| formula | symmetry | theory | mean interlayer distance [angstrom] |
|---|---|---|---|
| HfSn2S5Se | No. 8 | PBE+D3(BJ) | 5.861 |
| BiSbS3 | No. 12 | PBE+D3(BJ) | 8.807 |
| In5GaTe3Se3 | Cm | r²SCAN+D3(BJ) | 8.681 |
| Sb6SSe2Te6 | No. 8 | PBE+D3(BJ) | 9.693 |